Relaxed structures from a DFT study of interstitial Cr in Ge4Se3S (P-1)

They can include metastable forms and reference structures, such as a clean host or a free molecule. Learned potentials proposed many of the starting structures, and made any amorphous part.

A periodic cell (CrGe32S8Se24, charge +2, atomic moments summing to 3.3 μB), relaxed in r2SCAN+rVV10 with forces of up to 0.14 eV/Å left:
65
Lattice="-11.7588 0.0165 -0.0215 3.5389 -2.9523 -10.8487 -3.7098 -11.5476 0.0072" pbc="T T T"
Ge -9.617 -10.127 -10.295
Ge -0.332 -13.297 -10.206
Ge -5.822 -13.43 -9.474
Ge -6.959 -7.633 -9.526
Ge -1.134 -7.638 -9.476
Ge -3.509 -10.594 -9.356
Ge -4.5 -4.842 -9.423
Ge 1.379 -4.816 -9.41
Se -8.252 -13.9 -9.215
Se -2.54 -13.827 -9.192
Se -6.031 -10.927 -9.185
Se -0.223 -10.807 -9.208
Se -3.613 -8.051 -9.177
Se -9.482 -7.907 -9.244
Se -7.009 -5.103 -9.236
Se -1.157 -5.13 -9.17
Cr -10.023 -12.297 -8.71
S -9.895 -5.138 -7.051
S -8.908 -10.98 -6.979
S -3.054 -10.926 -6.953
Se -6.569 -7.988 -7.007
S -4.092 -5.16 -7.034
Se -1.729 -2.221 -6.963
Se -7.579 -2.148 -7.018
Se -0.652 -7.965 -6.915
Ge -7.495 -4.7 -6.752
Ge -6.543 -10.574 -6.705
Ge -4.068 -7.561 -6.713
Ge -1.716 -4.753 -6.698
Ge -0.674 -10.525 -6.591
Ge -9.844 -7.543 -6.646
Ge 0.799 -1.801 -6.628
Ge -5.293 -1.621 -5.964
Ge -1.858 -7.1 -4.538
Ge -4.276 -9.854 -4.29
Ge -10.192 -9.699 -4.131
Ge -7.886 -6.938 -4.106
Ge -11.294 -3.966 -4.147
Ge -9.026 -1.174 -4.139
Ge -5.413 -4.008 -4.037
Ge -3.08 -1.22 -4.045
S -1.895 -9.474 -3.901
Se -11.212 -6.523 -3.863
Se -4.271 -12.348 -3.789
Se -10.212 -12.247 -3.756
S -7.826 -9.345 -3.75
Se -5.37 -6.539 -3.754
S -8.915 -3.574 -3.796
S -3.033 -3.622 -3.701
Se -4.891 -9.348 -1.657
Se -10.74 -9.375 -1.644
Se -2.51 -6.462 -1.636
Se -8.375 -6.445 -1.595
Se -11.821 -3.61 -1.627
Se -5.955 -3.615 -1.564
Se -9.374 -0.709 -1.64
Se -3.498 -0.702 -1.57
Ge -13.238 -9.737 -1.532
Ge -7.423 -9.712 -1.369
Ge -10.845 -6.868 -1.359
Ge -8.502 -3.897 -1.404
Ge -2.586 -3.906 -1.324
Ge -0.095 -1.114 -1.288
Ge -5.008 -6.824 -1.246
Ge -5.968 -1.111 -1.183

A periodic cell (CrGe32S8Se24, charge +2, atomic moments summing to 3.3 μB), relaxed in r2SCAN+rVV10 with forces of up to 0.18 eV/Å left:
65
Lattice="-11.7588 0.0165 -0.0215 3.5389 -2.9523 -10.8487 -3.7098 -11.5476 0.0072" pbc="T T T"
Ge -7.014 -7.602 -9.619
Ge -1.198 -7.59 -9.567
Ge -5.843 -13.463 -9.477
Ge -11.722 -13.441 -9.491
Ge 1.282 -4.741 -9.506
Ge -9.297 -10.569 -9.45
Ge -3.366 -10.519 -9.377
Se -9.522 -8.006 -9.387
Ge -4.535 -4.767 -9.387
Se -5.878 -10.916 -9.266
Se -8.357 -13.773 -9.154
Se -2.485 -13.774 -9.174
Se -0.025 -10.922 -9.157
Se -7.066 -5.116 -9.18
Se -1.234 -5.083 -9.187
Se -3.66 -7.994 -9.123
Se -6.556 -8.06 -7.071
S -10.018 -5.127 -7.111
S -8.75 -10.865 -7.045
S -2.938 -10.887 -6.998
Se -0.704 -7.966 -7.036
Ge -10.064 -7.446 -7.047
S -4.112 -5.081 -6.995
Se -7.624 -2.243 -6.974
Se -1.736 -2.181 -6.977
Ge -6.303 -10.633 -6.802
Ge -2.926 -13.305 -6.653
Ge -12.319 -10.512 -6.695
Ge -7.608 -4.777 -6.702
Ge -1.709 -4.724 -6.664
Ge -4.026 -7.467 -6.587
Ge -5.101 -1.797 -6.648
Cr -8.508 -8.741 -5.594
Ge -4.345 -9.722 -4.064
Ge -2.031 -6.94 -4.089
Ge -7.879 -6.655 -4.102
Ge -5.421 -3.913 -4.11
Ge 0.388 -3.932 -4.084
Ge -9.063 -1.13 -4.088
Ge -3.138 -1.108 -4.062
Ge -10.111 -9.853 -3.909
Se -10.228 -12.291 -3.77
Se -4.324 -12.25 -3.792
S -1.921 -9.352 -3.753
Se -11.296 -6.454 -3.836
Se -5.407 -6.454 -3.82
S -3.061 -3.553 -3.768
S -8.974 -3.542 -3.772
S -7.616 -9.609 -3.646
Se -10.729 -9.341 -1.599
Se -2.484 -6.453 -1.619
Se -8.356 -6.445 -1.649
Se -6 -3.564 -1.61
Se -11.882 -3.547 -1.622
Se -9.45 -0.663 -1.592
Se -4.782 -9.363 -1.548
Se -3.526 -0.749 -1.521
Ge -13.294 -9.676 -1.409
Ge -10.857 -6.789 -1.36
Ge -8.511 -3.89 -1.403
Ge -2.648 -3.912 -1.404
Ge -4.957 -6.834 -1.277
Ge -0.2 -1.04 -1.29
Ge -7.264 -9.771 -1.201
Ge -6.045 -1.055 -1.225

A periodic cell (CrGe72S18Se54, charge +2, atomic moments summing to 3.3 μB), relaxed in r2SCAN+rVV10:
145
Lattice="7.2487 8.5952 -10.8559 7.1351 8.7137 10.8612 10.3895 -8.62 10.8881" pbc="T T T"
S 5.614 6.451 -7.086
Se 7.828 9.21 -7.084
Ge 8.06 6.629 -6.852
Ge 10.405 9.761 -6.668
Ge 7.555 4.63 -4.074
Ge 10.036 7.589 -4.096
Se 10.078 5.049 -3.855
Se 4.193 4.995 -3.824
S 12.429 7.97 -3.795
S 6.726 7.632 -3.682
Se 10.581 2.167 -1.652
Se 4.694 2.145 -1.647
Se 13.004 5.066 -1.631
Se 9.587 7.939 -1.594
Se 11.892 10.867 -1.643
Ge 2.162 1.846 -1.463
Ge 13.913 1.848 -1.475
Se 7.169 4.964 -1.547
Ge 11.766 13.407 -1.454
Ge 8.061 1.804 -1.436
Ge 10.492 4.7 -1.36
Ge 12.89 7.605 -1.43
Ge 9.401 10.485 -1.354
Ge 4.647 4.653 -1.284
Ge 7.117 7.504 -1.228
Ge 11.848 1.106 1.247
Ge 17.785 1.056 1.272
Ge 14.286 3.981 1.316
Ge 10.861 6.847 1.345
Ge 15.668 12.527 1.335
Se 15.262 0.703 1.447
Ge 6.02 1.058 1.357
Ge 8.475 3.909 1.422
Ge 16.729 6.794 1.366
Ge 13.268 9.716 1.431
Se 9.382 0.688 1.63
Se 11.779 3.634 1.617
Se 8.347 6.46 1.602
Se 14.209 6.486 1.624
Se 15.618 15.075 1.559
Se 3.509 0.678 1.687
Se 5.943 3.59 1.655
Se 17.732 3.552 1.666
Se 16.655 9.323 1.666
Se 10.751 9.385 1.654
Se 13.146 12.264 1.655
S 14.756 3.56 3.724
S 4.145 -2.241 3.784
S 10.072 -2.216 3.808
Se 12.307 0.742 3.772
Ge 14.702 1.236 3.782
S 3.037 3.559 3.798
S 8.9 3.573 3.797
Se 5.38 6.498 3.85
Se 11.242 6.503 3.849
S 7.842 9.337 3.786
S 13.721 9.342 3.802
Se 16.071 12.236 3.84
Se 10.184 12.285 3.846
Se 6.434 0.709 3.856
Se 17.139 6.42 3.871
Ge 6.521 -1.846 4.139
Ge 12.44 -1.842 4.122
Ge 8.95 1.151 4.131
Ge 5.434 3.949 4.143
Ge 17.161 3.892 4.128
Ge 11.281 3.956 4.132
Ge 7.907 6.911 4.109
Ge 13.762 6.919 4.13
Ge 10.223 9.719 4.142
Ge 16.105 9.687 4.149
Ge 12.697 12.662 4.152
Cr 16.219 -0.05 5.278
Ge 6.186 -3.961 6.719
Ge 8.694 -1.006 6.701
Ge 5.114 1.791 6.734
Ge 16.895 2.051 6.729
Ge 7.582 4.766 6.711
Ge 13.432 4.768 6.738
Ge 19.357 4.8 6.74
Ge 9.912 7.571 6.727
Ge 15.78 7.557 6.744
Ge 12.405 10.506 6.725
Ge 18.245 10.527 6.713
Ge 12.018 -3.97 6.77
Ge 10.966 1.811 6.752
Se 8.719 -3.556 6.99
Ge 14.708 -1.184 6.967
S 11.087 -0.622 7.05
Se 7.627 2.211 6.996
Se 13.487 2.217 6.983
Se 19.37 2.227 7.003
S 15.833 5.11 7.05
Se 12.437 7.966 7.007
Se 18.3 7.975 7.005
S 20.627 10.918 7.027
S 9.967 5.142 7.055
S 21.724 5.145 7.069
S 14.77 10.882 7.07
Se 9.197 -6.428 9.187
Se 8.169 -0.674 9.188
Se 14.029 -0.662 9.25
Se 10.543 2.242 9.234
Se 16.422 2.211 9.174
Se 7.043 5.113 9.193
Se 12.926 5.092 9.221
Se 18.807 5.106 9.221
Se 9.461 8.028 9.211
Se 15.362 7.965 9.236
Se 21.21 8.019 9.212
Se 11.61 -3.529 9.252
Ge 11.458 -0.994 9.41
Ge 10.394 4.781 9.421
Ge 16.281 4.782 9.42
Ge 9.093 -3.893 9.489
Ge 8.04 1.858 9.497
Ge 13.907 1.908 9.459
Ge 12.853 7.625 9.513
Ge 18.708 7.647 9.506
Ge 6.957 7.651 9.471
Ge 15.376 -1.797 12.248
Ge 14.299 3.98 12.223
Ge 20.181 3.969 12.224
Ge 13.024 -4.718 12.305
Ge 11.932 1.062 12.301
Ge 17.806 1.075 12.312
Ge 22.599 6.846 12.262
Ge 10.899 6.858 12.277
Ge 16.728 6.861 12.3
Se 12.866 -2.178 12.488
Se 15.277 0.745 12.501
Se 11.785 3.607 12.485
Se 17.669 3.615 12.483
Se 14.214 6.517 12.519
Se 20.101 6.518 12.508
S 12.361 0.702 14.663
Se 14.701 3.648 14.717
Ge 12.432 -1.725 14.983
Ge 14.747 1.091 14.992
Ge 11.35 4.043 14.97
Ge 17.229 4.055 14.978
Ge 14.415 -1.02 17.584
Ge 16.875 1.93 17.567
Se 16.939 -0.62 17.871
S 19.257 2.329 17.925

A periodic cell (CrGe32S8Se24, charge +3, atomic moments summing to 2.6 μB), relaxed in r2SCAN+rVV10 with forces of up to 0.15 eV/Å left:
65
Lattice="-11.7588 0.0165 -0.0215 3.5389 -2.9523 -10.8487 -3.7098 -11.5476 0.0072" pbc="T T T"
Ge -7.031 -7.575 -9.669
Ge -1.222 -7.582 -9.578
Ge -11.665 -13.423 -9.518
Ge -5.872 -13.431 -9.465
Ge -9.335 -10.502 -9.498
Ge 1.287 -4.79 -9.518
Ge -3.396 -10.477 -9.385
Se -9.548 -7.964 -9.408
Ge -4.532 -4.735 -9.376
Se -5.902 -10.893 -9.29
Se -2.441 -13.801 -9.182
Se -0.044 -10.902 -9.17
Se -7.06 -5.094 -9.196
Se -1.236 -5.077 -9.202
Se -8.367 -13.734 -9.11
Se -3.688 -7.966 -9.128
Se -6.591 -8.051 -7.078
Ge -10.082 -7.427 -7.064
S -10.018 -5.114 -7.126
S -2.967 -10.853 -7.003
S -8.74 -10.786 -7.037
Se -0.713 -7.948 -7.046
S -4.108 -5.064 -6.982
Se -7.629 -2.223 -6.996
Se -1.741 -2.148 -6.978
Ge -6.275 -10.615 -6.827
Ge -12.335 -10.488 -6.699
Ge -7.601 -4.771 -6.716
Ge -1.706 -4.709 -6.671
Ge -8.847 -13.318 -6.579
Ge -2.967 -13.238 -6.571
Ge -4.049 -7.451 -6.565
Cr -8.55 -8.798 -5.664
Ge -4.342 -9.75 -4.093
Ge -2.041 -6.935 -4.132
Ge -5.459 -3.943 -4.129
Ge 0.379 -3.925 -4.099
Ge -9.042 -1.096 -4.085
Ge -3.12 -1.13 -4.08
Ge -10.075 -9.821 -3.905
Ge -7.793 -7.066 -3.946
Se -11.306 -6.46 -3.894
Se -10.188 -12.251 -3.779
Se -4.296 -12.288 -3.83
S -1.927 -9.351 -3.784
Se -5.416 -6.514 -3.797
S -3.09 -3.567 -3.791
S -8.983 -3.516 -3.8
S -7.645 -9.493 -3.608
Se -8.389 -6.445 -1.666
Se -10.73 -9.3 -1.633
Se -2.471 -6.468 -1.642
Se -11.893 -3.556 -1.637
Se -6.021 -3.57 -1.634
Se -9.431 -0.655 -1.595
Se -4.711 -9.415 -1.538
Ge -8.536 -3.876 -1.461
Se -3.491 -0.81 -1.527
Ge -13.303 -9.664 -1.436
Ge -10.911 -6.762 -1.42
Ge -2.666 -3.916 -1.412
Ge -0.175 -1.046 -1.309
Ge -4.92 -6.903 -1.225
Ge -6.015 -1.071 -1.212
Ge -7.059 -9.97 -0.692

A periodic cell (CrGe72S18Se54, charge +3, atomic moments summing to 2.6 μB), relaxed in r2SCAN+rVV10:
145
Lattice="7.2487 8.5952 -10.8559 7.1351 8.7137 10.8612 10.3895 -8.62 10.8881" pbc="T T T"
Se 7.821 9.211 -7.07
S 5.629 6.534 -7.046
Ge 8.102 6.642 -6.848
Ge 7.604 4.629 -4.032
Ge 10.058 7.564 -4.046
Se 4.236 5.04 -3.815
Se 10.122 5.023 -3.838
S 12.456 7.966 -3.771
S 6.76 7.768 -3.637
Se 4.691 2.165 -1.657
Se 10.604 2.141 -1.64
Se 13.037 5.057 -1.612
Se 11.913 10.872 -1.63
Ge 13.931 1.843 -1.472
Ge 2.164 1.859 -1.458
Se 7.2 4.91 -1.494
Se 9.668 7.907 -1.52
Ge 11.754 13.412 -1.456
Ge 8.084 1.788 -1.411
Ge 12.919 7.599 -1.405
Ge 4.672 4.666 -1.27
Ge 10.53 4.675 -1.344
Ge 9.447 10.44 -1.282
Ge 7.318 7.329 -0.664
Ge 11.852 1.109 1.258
Ge 17.782 1.072 1.269
Ge 14.291 3.997 1.326
Ge 10.957 6.865 1.336
Ge 6.012 1.068 1.37
Ge 8.488 3.836 1.424
Ge 16.738 6.806 1.372
Ge 15.664 12.538 1.364
Se 15.253 0.735 1.452
Ge 13.279 9.769 1.464
Se 9.389 0.692 1.649
Se 11.782 3.64 1.627
Se 8.42 6.421 1.619
Se 14.218 6.502 1.642
Se 15.626 15.085 1.563
Se 3.506 0.69 1.697
Se 5.951 3.603 1.671
Se 17.738 3.568 1.663
Se 16.659 9.333 1.678
Se 10.763 9.395 1.674
Se 13.141 12.314 1.724
S 14.756 3.572 3.736
S 4.152 -2.236 3.802
S 10.079 -2.216 3.816
Se 12.303 0.751 3.791
Ge 14.692 1.26 3.786
S 3.06 3.56 3.823
S 8.901 3.588 3.803
Se 11.239 6.51 3.845
S 7.841 9.349 3.82
S 13.73 9.356 3.825
Se 6.432 0.722 3.873
Se 17.153 6.425 3.869
Se 5.384 6.516 3.866
Se 16.081 12.242 3.865
Se 10.183 12.284 3.873
Ge 12.441 -1.834 4.133
Ge 17.18 3.891 4.134
Ge 11.286 3.96 4.138
Ge 6.529 -1.836 4.153
Ge 3.175 1.173 4.204
Ge 8.948 1.165 4.157
Ge 5.457 3.955 4.165
Ge 13.764 6.929 4.151
Ge 7.875 6.955 4.185
Ge 10.236 9.715 4.166
Ge 16.12 9.694 4.164
Ge 12.673 12.677 4.228
Cr 16.209 -0.081 5.228
Ge 6.219 -3.965 6.731
Ge 8.711 -1.007 6.707
Ge 5.138 1.781 6.744
Ge 7.586 4.773 6.731
Ge 13.433 4.783 6.733
Ge 15.797 7.541 6.731
Ge 9.916 7.579 6.746
Ge 12.422 10.516 6.724
Ge 18.267 10.509 6.717
Ge 12.035 -3.957 6.777
Ge 10.97 1.823 6.756
Ge 19.312 4.782 6.753
Se 8.754 -3.558 6.996
Ge 14.73 -1.148 6.978
Ge 17.014 1.577 6.974
Se 7.64 2.22 7.005
Se 13.485 2.238 6.982
S 15.836 5.099 7.03
Se 12.442 7.981 7.006
Se 18.32 7.952 7.009
S 20.65 10.91 7.031
S 11.104 -0.613 7.055
Se 19.382 2.165 7.056
S 21.692 5.13 7.069
S 9.971 5.152 7.06
S 14.784 10.893 7.084
Se 9.218 -6.428 9.198
Se 8.197 -0.667 9.19
Se 14.034 -0.635 9.241
Se 10.552 2.248 9.238
Se 16.405 2.206 9.239
Se 7.034 5.118 9.201
Se 12.924 5.102 9.22
Se 18.798 5.095 9.229
Se 15.376 7.949 9.232
Se 9.472 8.037 9.22
Se 21.225 8.008 9.227
Se 11.641 -3.523 9.255
Ge 11.465 -0.989 9.412
Ge 10.396 4.787 9.424
Ge 16.269 4.809 9.383
Ge 9.12 -3.89 9.497
Ge 8.053 1.86 9.51
Ge 13.862 1.926 9.453
Ge 12.867 7.632 9.517
Ge 18.716 7.642 9.514
Ge 6.964 7.656 9.466
Ge 14.296 3.993 12.227
Ge 20.209 3.973 12.241
Ge 13.035 -4.724 12.325
Ge 15.378 -1.777 12.279
Ge 11.932 1.076 12.306
Ge 10.907 6.867 12.292
Ge 16.728 6.866 12.311
Ge 22.592 6.891 12.269
Ge 17.802 1.079 12.354
Se 12.886 -2.174 12.492
Se 15.28 0.754 12.529
Se 11.786 3.618 12.498
Se 17.686 3.609 12.484
Se 14.216 6.528 12.529
Se 20.103 6.524 12.52
S 12.366 0.709 14.67
Se 14.707 3.661 14.721
Ge 12.437 -1.716 14.99
Ge 14.746 1.109 15.017
Ge 11.361 4.048 14.987
Ge 17.232 4.059 14.988
Ge 14.402 -1.027 17.595
Ge 16.884 1.94 17.576
Se 16.94 -0.619 17.868
S 19.271 2.339 17.933
